Calculations on the reaction HF(g) → HF(surface, split or whole) on GaN(0001), with OH on three in four of the top Ga atoms and H2O on the rest, after adsorbing 5.7 HF per nm² (1.05 nm² cell) with HSE06//r2SCAN+rVV10 (remark: not checked against measurements; a rebuilt layer, which a real surface needn't reach; the polar slab has an unscreened field; the starting surface has a lower form) yield a mean reaction energy (from zero up to this coverage) of -1.15 eV and a mean reaction energy (from 3.8 per nm² up to this coverage) of -0.68 eV.
With HSE06, we obtain for an Os-on-In substitution in c-indium oxide (on the In site with 6 O neighbours at a mean 2.19 Å, net spin 2 μB at charge +3 and 3 μB at charge +2, in a metastable form at charge +2) (remark: from an extrapolated curve; such barriers missed their lab check, and real ones can be far lower) a classical capture barrier from the configuration-coordinate curves (electron capture at charge +3) of 0.05 eV.
Calculations on an In atom (bonded to 6 O; 3.56 Å from the defect) at interstitial H (charge +1; as a hydroxyl; nearest metals Zn at 2.5 Å, In at 2.7 Å, In at 2.8 Å, In at 2.8 Å and In at 3.4 Å) in amorphous InGaZnO_x (In/Ga/Zn molar ratio 10/1/1) with HSE06 on r2SCAN geometries (remark: such values missed their lab check, which had only other elements; a learned potential made the glass) yield a quadrupole coupling C_Q of ¹¹⁵In of 253 MHz.
Calculations on Y migration by the vacancy mechanism in Ru2Al3 (I4/mmm) (on Ru's site, paired with a vacancy of Ru, rich limits set by the pure elements or spontaneous vacancies, ignoring other compounds) with RPBE on r2SCAN geometries (remark: the same calculation in r2SCAN missed its lab check; an upper bound; diffusion in real samples may be far faster) yield an activation energy of diffusion with equilibrium vacancies (Ru-rich) of 4.57 eV and an activation energy of diffusion with equilibrium vacancies (Al-rich) of 2.89 eV.
With r2SCAN with HSE06 band edges, we obtain for Pt at an interstitial site in bixbyite scandium oxide (with the pure elements as reservoirs) (remark: a lower state may be missing; not checked against measurements) a formation energy with Fermi level in mid gap of 5.45 eV and a most stable charge with Fermi level in mid gap of 0.00 e.
With rev-vdW-DF2, we obtain for the conversion of cyclo[C(CH3)(SiH)CHCHCHCH]* to cyclo[C(CH3)(Si)CHCHCHCH]* plus H* on the (210)-oriented, Si-terminated HfSi slab (axes b < c < a) (remark: not checked against measurements) a reaction energy (each species adsorbed separately) of 0.25 eV.
Calculations on Mn on Ta's site in ferroelectric LiTaO3 (R3c) with HSE06 (remark: a less sure level; this method missed its lab check on levels) yield an emission width at 300 K (hole capture at charge -2) of 0.78 eV.
Calculations on the reaction Ir(C2H4)2(Cp)* → Ir(C2H4)(Cp)* + C2H4* on Ir(211) precovered with 7.7 NH per nm² (1.82 nm² cell) with harmonic transition-state theory on RPBE//rev-vdW-DF2 (remark: an adsorbate's ring lies on the surface, and has nearly left its metal; the barrier may be too high, as the path starts above the reactants' lowest state; DFT didn't follow the whole path; may be too fast, as any rise to the separated fragments isn't counted; the reactant is unbound in this method, so this means little) yield a log10 of the forward rate constant in s⁻¹ (200 °C) of 12.6, a log10 of the forward rate constant in s⁻¹ (300 °C) of 12.7 and a log10 of the forward rate constant in s⁻¹ (400 °C) of 12.8.
With HSE06, we obtain for O on P's site next to Zn on Ga's site in zinc-blende GaP (F-43m) (charge -1, spin 1/2, about Cs symmetry, nucleus: Ga with 4 P at 2.35 to 2.37 Å, 3.92 Å from the atom with the most spin, mean of 2 alike) (remark: this charge is never the stable one; the isotropic part lacks core polarization) a principal ⁶⁹Ga hyperfine value (smallest in size) of 139 MHz, a principal ⁶⁹Ga hyperfine value (middle in size) of 141 MHz and a principal ⁶⁹Ga hyperfine value (largest in size) of 157 MHz.
Calculations on C on O's site in HfZrO4 (Pc) (on the O site with 2 Hf + 2 Zr neighbours at a mean 2.19 Å, net spin 1 μB at charge -1 and 0 μB at charge -2) with DD-r2SCAN (remark: one charge is never the lowest (negative U); the host also self-traps holes; such barriers missed their lab check, and real ones can be far lower) yield a Marcus capture barrier (hole capture at charge -2) of 1.28 eV.
With ωB97M-V/C-PCM//B3LYP-D4, we obtain for HF-mediated Sn–O bond scission in the SnO2 model cluster Sn(OH)F2-OSn(OH)3 in water (3 further explicit waters, etchant at 1 mol/L, an alternative to the lowest path found, a path on which the metal first binds the new group) (remark: this method missed its lab check; the metal has fewer neighbors than in many solids, so may react far more easily than its film; the metal may hold too few waters; ωB97M-V's barriers on metals are below measured ones; forms with a further bridge, which can be much lower, were left out) a Gibbs energy barrier at 25 °C (largest rise from the reactants or any minimum reached first) of 68.3 kJ/mol.
Calculations on the reaction O-SbCl2* + H → O-SbCl* + HCl (ligand's removal by a hydrogen atom; following O-H* + SbCl3 → O-SbCl2* + HCl; the grafted Sb is bonded to one O of the surface) on α-cristobalite SiO2(101) terminated by 4.9 non-geminal single silanol groups per nm² (1.63 nm² cell) with transition-state theory on RPBE//r2SCAN+rVV10 (remark: not checked against measurements) yield a log10 of the rate of crossing the barrier in s⁻¹ (from the gas at 1 Torr, per free site, 100 °C) of 3.6, a log10 of the rate of crossing the barrier in s⁻¹ (from the gas at 1 Torr, per free site, 200 °C) of 3.9, a log10 of the rate of crossing the barrier in s⁻¹ (from the gas at 1 Torr, per free site, 300 °C) of 4.2 and a log10 of the rate of crossing the barrier in s⁻¹ (from the gas at 1 Torr, per free site, 400 °C) of 4.4.
Calculations on a Zr-on-Ga substitution neighboring a Ga vacancy in monoclinic gallium oxide (in its lowest form at each charge) with r²SCAN (remark: not checked against measurements) yield a lowest principal value of the elastic dipole (positive if it expands the crystal) (charge -2, Fermi level at the valence band top) of 3.1 eV, a middle principal value of the elastic dipole (positive if it expands the crystal) (charge -2, Fermi level at the valence band top) of 8.9 eV and a highest principal value of the elastic dipole (positive if it expands the crystal) (charge -2, Fermi level at the valence band top) of 19.0 eV.
Calculations on the removal of one surface atom as NH3(g) on rearranged form of bare β-Si3N4(0001), after adsorbing 6.0 HF per nm² (1.50 nm² cell) with RPBE//r2SCAN+rVV10 (remark: not checked against measurements; a rebuilt layer, which a real surface needn't reach; an upper bound) yield a removal energy (at the easiest site found, with any ligands taken from the surface) of 4.43 eV.
With G0W0@ωB97X-D3(BJ)//ωB97X-D3(BJ), we obtain for gaseous GeHI (name: iodogermylene) a binding energy of occupied level 1 (counted from the highest, with levels of like energy grouped) of 9.1 eV, a binding energy of occupied level 2 (counted from the highest, with levels of like energy grouped) of 10.2 eV, a binding energy of occupied level 3 (counted from the highest, with levels of like energy grouped) of 11.7 eV and a binding energy of occupied level 4 (counted from the highest, with levels of like energy grouped) of 16.8 eV.
Calculations on the vapor-phase ligand metathesis of TaH2Br3 with AlH3 giving TaH3Br2 and AlH2Br with transition-state theory with Eckart tunneling on PW6B95-D3(BJ)//ωB97X-D3(BJ) (remark: not checked against measurements; in ωB97M-V at 300 °C it's limited by collisions, so only an upper bound; overstated, as the saddle lies below the reactants; the pair may be trapped as a complex) yield a log10 of the rate constant in cm³ molecule⁻¹ s⁻¹ (100 °C, high-pressure limit) of -9.4, a log10 of the rate constant in cm³ molecule⁻¹ s⁻¹ (200 °C, high-pressure limit) of -9.3, a log10 of the rate constant in cm³ molecule⁻¹ s⁻¹ (300 °C, high-pressure limit) of -9.3 and a log10 of the rate constant in cm³ molecule⁻¹ s⁻¹ (400 °C, high-pressure limit) of -9.3.
Calculations on the recoil ejection of N from the surface of initially clean Mo(100) with 2.5 N atoms added per nm² (kick along the outward normal to the N atom, which has 5 N-Mo bonds to the surface and is outermost, 0.79 nm² cell at 0 K) with r2SCAN+rVV10 on r2SCAN geometries (remark: the same calculation in r2SCAN missed its lab check on differences between elements' cohesive energies; r2SCAN probably overstates the slab's magnetism) yield a frozen-atom removal energy (to take neutral N far away with every atom frozen) of 7.79 eV.
Calculations on an ordered monolayer of the thiol C7H8S (R-SH → RS* + ½ H2, R = benzyl) on clean Pt(111) (4.28 molecules per nm², 2 per cell) with optB88-vdW on rev-vdW-DF2 geometries (remark: this kind of calculation missed its lab check; such changes were mostly too negative; noisy by about 0.05 eV) yield a change in work function on coating of -2.16 eV.
With r2SCAN+rVV10, we obtain for Y,H-codoped polar orthorhombic ZrO2 (Pca2₁) with Y on 3.12% of cation sites and H on 1.56% of anion sites (stress-free, one quasi-random Zr31YO63H cell) (remark: not checked against measurements) a mean optical permittivity of 5.04.
Calculations on an O atom (bonded to 2 Ga and 2 Zn; 2.98 Å from the defect) at an O vacancy holding one H (charge +1; as H on metal; the missing O was bonded to 2 In and 1 Zn; nearest metals In at 2.0 Å, Zn at 2.1 Å, In at 2.1 Å, Zn at 2.9 Å and Ga at 3.6 Å) in amorphous InGaZnO_x (In/Ga/Zn molar ratio 2/1/2) with LAK on r2SCAN geometries (remark: such values missed their lab check; a learned potential made the glass) yield a quadrupole coupling C_Q of ¹⁷O of -2.42 MHz.
Calculations on a Cl-on-S substitution neighboring a N-on-S substitution in molybdenite (molybdenum disulfide) (P63/mmc, #194) (2H polytype, at the measured lattice, charge -1, Cs symmetry) with r²SCAN yield a mean distance from N to 3 Mo neighbours (for the defect's N) of 1.985 Å and a net spin moment of 1 μB.
Calculations on the aqueous reaction in which HF breaks the Ge-Ge bond of the Ge model cluster Ge(GeH3)(OH)2-GeH3 (4 further explicit waters, etchant at 1 mol/L, an alternative to the lowest path found, associative path) with ωB97M-V/C-PCM//B3LYP-D4 (remark: this method missed its lab check; the vibrations don't confirm a saddle; ωB97M-V's barriers for Ge and SiGe are far above those from measured etch rates) yield a Gibbs energy barrier at 25 °C (largest rise from the reactants or any minimum reached first) of 143.8 kJ/mol.
Calculations on the reaction Ru(C2H5)Cp(CO)2* → Ru(C2H5)(CO)2* + (Cp)* on Ru(0001) precovered with 3.1 C2H5 per nm² (1.59 nm² cell) with rev-vdW-DF2 (remark: this method missed its lab check on clean surfaces' barriers; the barrier may be too high, as the path starts above the reactants' lowest state; the path may rise further; any barrier to entering the layer is left out; only an estimate, as no saddle converged) yield an energy of the transition state relative to the gas-phase reactant of -1.95 eV.
Calculations on the Mn-O pair (Mn on Rh's site and interstitial O) in Rh (Fm-3m) (108-site supercell, 1.81 Å apart, sharing no host neighbours, O beside 3 Rh) with RPBE on rescaled r2SCAN geometries (remark: not checked against measurements) yield a binding energy (positive if they attract) of 0.656 eV.